{"compound": "aqueous oxidation of the Si-Si bond of SiH-Si across the dimer of a nine-atom cage cut from Si(100) and capped with H (a cluster model of silicon) by H2O2", "system": "3 extra explicit H2O, [etchant] = 1 M, multistep oxidation pathway", "method": "ωB97M-V/SMD//B3LYP-D4", "remark": "this method missed its lab check", "G_rel of the reactant complex (RC) at 25 °C, with the infinitely separated reactants set to zero [kJ mol⁻¹]": 24.4, "free energy ΔG_int at 25 °C of the reaction intermediate prior to bond scission relative to the free reactants [kJ mol⁻¹]": 110.3, "ΔG(TS2) vs. separated reactants (Si–O forming, Si–Si and O–O breaking, 25 °C) [kJ mol⁻¹]": 120.2, "ΔG(separated reactants → product complex) at 25 °C [kJ mol⁻¹]": -447.2}
{"compound": "F⁻-mediated splitting of Si(CH3)(NH2)2-NHSiH3 (SiCN model cluster) at its Si–N bond under aqueous conditions", "system": "1 M etchant, 3 more waters treated explicitly, associative channel", "method": "r²SCAN-D4/SMD//B3LYP-D4", "remark": "this method missed its lab check", "G_rel of the reactant complex (RC) at 25 °C, with the infinitely separated reactants set to zero [kJ mol⁻¹]": 18.2, "activation free energy from the separated reactants to the first transition state (Si–F bond formation) at 25 °C [kJ mol⁻¹]": 64.9, "G(first intermediate, adduct) − G(separated reactants) at 25 °C [kJ mol⁻¹]": 48.6, "relative Gibbs energy of TS2 (hydrogen transfer, 25 °C, separated reactants as zero) [kJ mol⁻¹]": 73.4, "ΔG(separated reactants → adduct Int2) at 25 °C [kJ mol⁻¹]": 71.5, "ΔG(separated reactants → product complex) at 25 °C [kJ mol⁻¹]": 47.2}
{"compound": "Si(CH3)(OH)2-OSi(OH)3 + H2O reaction (aqueous, H3PO4-assisted, Si-O cleavage, low-k OSG cluster model)", "system": "explicit solvation by 3 extra waters, 1 molar etchant, direct channel, not via an adduct", "method": "ωB97M-V/SMD//B3LYP-D4", "remark": "this method missed its lab check", "G_rel of the reactant complex (RC) at 25 °C, with the infinitely separated reactants set to zero [kJ mol⁻¹]": 16.3, "G(TS) − G(separated reactants) at 25 °C for forming Si-O, breaking Si-O and transferring 2 H [kJ mol⁻¹]": 85.7, "ΔG(separated reactants → product complex) at 25 °C [kJ mol⁻¹]": 22.8}
{"compound": "Si–Si bond scission by HF2⁻ in water for the silicon model cluster SiF3–SiH3", "system": "1 M etchant, 3 more waters treated explicitly, associative channel", "method": "PBE0-D3(BJ)/SMD//B3LYP-D4", "remark": "this method missed its lab check", "G_rel of the reactant complex (RC) at 25 °C, with the infinitely separated reactants set to zero [kJ mol⁻¹]": 25.0, "G(first intermediate, adduct) − G(separated reactants) at 25 °C [kJ mol⁻¹]": -9.5, "ΔG(TS2, Si–F formation + H transfer) vs. separated reactants at 25 °C [kJ mol⁻¹]": 13.9, "ΔG(separated reactants → adduct Int2) at 25 °C [kJ mol⁻¹]": 2.9, "Gibbs energy of the third transition state relative to the separated reactants (Si-Si breaks and H transfer, 25 °C) [kJ/mol]": 53.8, "ΔG(separated reactants → product complex) at 25 °C [kJ mol⁻¹]": -127.0}
{"compound": "the aqueous cleavage of the In-O bond of In(OH)F(H2O)-OIn(OH)2(H2O) (a cluster model of In2O3) by HF2⁻", "system": "3 further explicit waters, etchant at 1 mol/L, a path on which the metal first binds the new group", "method": "LC-ωPBE-D3(BJ)/SMD//B3LYP-D4", "remark": "this method missed its lab check; includes the metal's uptake of water; the metal may hold too few waters; forms with a further bridge, which can be much lower, were left out", "G_rel of the reactant complex (RC) at 25 °C, with the infinitely separated reactants set to zero [kJ mol⁻¹]": -63.9, "Gibbs free energy of the first transition state (In-F bond formation and In-O bond cleavage) relative to the separated reactants at 25 °C [kJ mol⁻¹]": -22.0, "G_rel of the intermediate after coordination of a new non-water ligand to the metal and before bond cleavage (25 °C, reference: separated reactants) [kJ mol⁻¹]": -77.8, "ΔG(separated reactants → product complex) at 25 °C [kJ mol⁻¹]": -38.6}
{"compound": "aqueous cleavage of the B-O bond of B(OH)2-OSi(OH)3 (a cluster model of borosilicate glass) by water (helped by NH4⁺)", "system": "1 M etchant, 3 more waters treated explicitly, associative channel", "method": "ωB97M-V/C-PCM//B3LYP-D4", "remark": "this method missed its lab check", "G_rel of the reactant complex (RC) at 25 °C, with the infinitely separated reactants set to zero [kJ mol⁻¹]": 21.7, "activation free energy from the separated reactants to the first transition state (B–O bond formation) at 25 °C [kJ mol⁻¹]": 45.2, "G(first intermediate, adduct) − G(separated reactants) at 25 °C [kJ mol⁻¹]": 43.1, "ΔG(separated reactants → adduct Int2) at 25 °C [kJ mol⁻¹]": 61.7, "ΔG‡ for B-O cleavage with H transfer via TS3 measured from the separated reactants at 25 °C [kJ mol⁻¹]": 68.6, "ΔG(separated reactants → product complex) at 25 °C [kJ mol⁻¹]": 24.4}
{"compound": "aqueous oxidation of the Si-H bond of Si(NH2)3-H (a cluster model of hydrogen-rich nitride or polysilazane) by HO2⁻", "system": "3 extra explicit H2O, [etchant] = 1 M, multistep oxidation pathway", "method": "LC-ωPBE-D3(BJ)/SMD//B3LYP-D4", "remark": "this method missed its lab check", "G_rel of the reactant complex (RC) at 25 °C, with the infinitely separated reactants set to zero [kJ mol⁻¹]": 15.4, "activation free energy from the separated reactants to the first transition state (Si–O bond formation) at 25 °C [kJ mol⁻¹]": 41.1, "relative Gibbs energy of the intermediate adduct (25 °C, separated reactants taken as zero) [kJ mol⁻¹]": 24.9, "second transition-state free energy at 25 °C for oxygen–hydrogen bond formation with hydrogen transfer and cleavage of the Si–H and O–O bonds, referenced to infinitely separated reactants [kJ mol⁻¹]": 89.1, "ΔG(separated reactants → product complex) at 25 °C [kJ mol⁻¹]": -437.2}
{"compound": "the aqueous cleavage of the Ta-O bond of TaO(OH)2-OTaO(OH)2 (a cluster model of Ta2O5) by F⁻", "system": "3 further explicit waters, etchant at 1 mol/L, a path on which the metal first binds the new group", "method": "r²SCAN-D4/SMD//B3LYP-D4", "remark": "this method missed its lab check; includes the metal's uptake of water; the metal may hold too few waters; forms with a further bridge, which can be much lower, were left out", "G_rel of the reactant complex (RC) at 25 °C, with the infinitely separated reactants set to zero [kJ mol⁻¹]": -61.1, "activation free energy from the separated reactants to the first transition state (Ta–F bond formation) at 25 °C [kJ mol⁻¹]": -45.8, "G_rel of the intermediate after coordination of a new non-water ligand to the metal and before bond cleavage (25 °C, reference: separated reactants) [kJ mol⁻¹]": -95.0, "relative free energy of TS2 at 25 °C (Ta-O cleavage, separated reactants taken as zero) [kJ mol⁻¹]": -36.3, "ΔG(separated reactants → product complex) at 25 °C [kJ mol⁻¹]": -72.2}
{"compound": "the aqueous cleavage of the Si-N bond of Si(NHSiH3)2(OH)-NHSiH3 (a cluster model of silicon nitride) by HF with H3O⁺", "system": "3 further explicit waters, etchant at 1 mol/L, its parts already together, associative path", "method": "r²SCAN-D4/SMD//B3LYP-D4", "remark": "this method missed its lab check", "G_rel of the reactant complex (RC) at 25 °C, with the infinitely separated reactants set to zero [kJ mol⁻¹]": 10.3, "ΔG_TS1 vs. isolated reactants (Si–F bond making plus 2 H transfers, T = 25 °C) [kJ mol⁻¹]": 30.6, "G(first intermediate, adduct) − G(separated reactants) at 25 °C [kJ mol⁻¹]": -16.2, "relative Gibbs energy of TS2 (hydrogen transfer, 25 °C, separated reactants as zero) [kJ mol⁻¹]": -19.0, "ΔG(separated reactants → adduct Int2) at 25 °C [kJ mol⁻¹]": -26.6, "G_rel of the 3rd TS (Si-N bond-breaking step, T = 25 °C, zero at isolated reactants) [kJ mol⁻¹]": -6.0}
{"compound": "the aqueous cleavage of the Si-O bond of Si(CH3)3-OSi(OH)3 (a cluster model of a silylated oxide or low-k film) by H3PO4 with H3O⁺", "system": "3 further explicit waters, etchant at 1 mol/L, its parts already together, direct path with no adduct", "method": "ωB97M-V/C-PCM//B3LYP-D4", "remark": "this method missed its lab check", "G_rel of the reactant complex (RC) at 25 °C, with the infinitely separated reactants set to zero [kJ mol⁻¹]": 23.7, "G(TS) − G(separated reactants) at 25 °C for forming Si-O, breaking Si-O and transferring 2 H [kJ mol⁻¹]": 96.6, "ΔG(separated reactants → product complex) at 25 °C [kJ mol⁻¹]": 17.4}
{"compound": "aqueous acid attack by H3O⁺ on cluster-modeled low-k organosilicate (Si(OSiH3)3-CH3) with hydrolytic Si-C bond rupture", "system": "explicit solvation by 3 extra waters, 1 molar etchant, direct channel, not via an adduct", "method": "PBE0-D3(BJ)/SMD//B3LYP-D4", "remark": "this method missed its lab check; probably too high, as the hydronium must stay beside the bond", "G_rel of the reactant complex (RC) at 25 °C, with the infinitely separated reactants set to zero [kJ mol⁻¹]": 37.8, "Gibbs energy of the transition state relative to the separated reactants (Si-O forms, Si-C breaks and 3 H transfers, 25 °C) [kJ/mol]": 200.9, "ΔG(separated reactants → product complex) at 25 °C [kJ mol⁻¹]": -37.1}
{"compound": "Ge-Si oxidation reaction of GeHF2-SiH3 (a molecular model of SiGe) with aqueous peroxyacetic acid", "system": "3 extra explicit H2O, [etchant] = 1 M, multistep oxidation pathway", "method": "ωB97M-V/SMD//B3LYP-D4", "remark": "this method missed its lab check", "G_rel of the reactant complex (RC) at 25 °C, with the infinitely separated reactants set to zero [kJ mol⁻¹]": 20.6, "free energy ΔG_int at 25 °C of the reaction intermediate prior to bond scission relative to the free reactants [kJ mol⁻¹]": 69.4, "Gibbs energy of the second transition state relative to the separated reactants (2 Ge-O bonds form, Ge-Si breaks, O-O breaks and 2 H transfers, 25 °C) [kJ/mol]": 78.9, "ΔG(separated reactants → product complex) at 25 °C [kJ mol⁻¹]": -437.3}